monoclinic Cu<sub>2</sub>SiS<sub>3</sub>, sheared by +1.8% between the [010] and [100] axes / HSE06 / lowest q = 0 optical phonon frequency ν<sub>opt</sub> (minus sign if imaginary) 64.11 1/cm
trigonal BaVSbO<sub>6</sub> (P312) / PBEsol (remark: doubtful: two programs disagree under PBEsol) / lowest q = 0 optical phonon frequency ν<sub>opt</sub> (minus sign if imaginary) 10.18 1/cm
monoclinic Nb<sub>2</sub>Se<sub>5</sub> (C2/m) / MACE-MPA-0 (machine-learned potential) (remark: doubtful: it relaxed to a cell whose proportions differ from the given one's by over 8%) / lowest q = 0 optical phonon frequency ν<sub>opt</sub> (minus sign if imaginary) -43.28 1/cm
tetragonal Ga<sub>2</sub>AlAsSb<sub>2</sub> (I-4m2) / r2SCAN / lowest q = 0 optical phonon frequency ν<sub>opt</sub> (minus sign if imaginary) 67.17 1/cm